DFT-r2SCAN gives Co1 Rh1 Ta1 [C2/m] a formation energy of -0.30 eV atom⁻¹.
SevenNet-l3i5 (machine-learned potential) gives Ag1 Ti3 [P6_3/mmc] (remark: doubtful: it relaxed to a cell whose proportions differ from the given one's by over 8%) a formation energy of -0.02 eV atom⁻¹.
DFT-PBEsol gives Al1 Mg6 Si1 [P4/mmm] a formation energy of 0.00 eV atom⁻¹.
MACE-MPA-0+D3(BJ) (machine-learned potential) predicts that InGa5N6 [P3m1] has a formation energy of -0.50 eV atom⁻¹.
DFT-HSE06 predicts that Ge1 Se5 Sr4 [I4] has a formation energy of -1.81 eV atom⁻¹.
DFT (LDA) predicts that C1 In1 Zr3 [Pm-3m] has a formation energy of -0.64 eV atom⁻¹.
DFT (LDA) predicts that ordered Cd0.75Zn0.25S0.75Te0.25 [P3m1] (remark: doubtful: it includes the strain energy of another functional's geometry) has a formation energy of -0.55 eV atom⁻¹.
DFT-HSE06 predicts that ordered MgS0.25Se0.25Te0.5 [P3m1] has a formation energy of -1.23 eV atom⁻¹.
PET-OMat-S (machine-learned potential) gives Ba1 Ga2 Ni1 [R-3m] a formation energy of -0.38 eV atom⁻¹.
DFT-r2SCAN gives Bi1 K1 O6 Ti2 [P4mm] a formation energy of -2.66 eV atom⁻¹.
DFT-PBEsol gives ordered In0.8Ga0.2P [Imm2] a formation energy of -0.24 eV atom⁻¹.
PET-OMAD-S (machine-learned potential) predicts that Cd1 S1 Se2 Zn2 [Cm] has a formation energy of -0.67 eV atom⁻¹.